Simulation summary

compound; case; functional; remark; harmonic normal-mode frequency [cm-1]
(101̄0) face of beta-Si₃N₄ carrying 4.5 NH₂ sites and 4.5 NH sites per nm²; "band of the wag of NH2 bonded to Hf and Si (mixed with the twist of NH2 bonded to Hf and Si; one mode per cell) at the reacting site after the step N-H* + HfCl4 → N-HfCl3* + HCl, 1.3 nm² cell"; DFT-PBEsol; "such values missed their lab check in r2SCAN+rVV10; the product may have lower forms"; 946